Calculated properties

## wurtzite AlN in P63mc, Ca on Al's site next to Ge on Al's site, charge -1, spin 1/2, about C1 symmetry, nucleus: Ca with 5 N at 2.19 to 2.96 Å, part of the defect, 3.28 Å from the atom with the most spin
r²SCAN on HSE06 geometries results
remark: this charge is never the stable one; the isotropic part lacks core polarization
isotropic ⁴³Ca hyperfine coupling a: -0.02 MHz
anisotropic ⁴³Ca hyperfine constant b (A∥ = a + 2b): -0.12 MHz

## monoclinic gallium(III) oxide, calcium–vacancy complex ($\mathrm{Ca_{Ga}}$–$\mathrm{V_{Ga}}$), charge -1, spin 1/2, on the Ga site with 4 O at a mean 1.84 Å and the Ga site with 6 O at a mean 2.00 Å, about C1 symmetry, nucleus: Ca with 7 O at 2.16 to 2.83 Å, part of the defect, 2.37 Å from the atom with the most spin
DD-PBE0 on HSE06 geometries results
remark: the isotropic part lacks core polarization
isotropic ⁴³Ca hyperfine coupling a: 1.39 MHz
anisotropic ⁴³Ca hyperfine constant b (A∥ = a + 2b): -0.17 MHz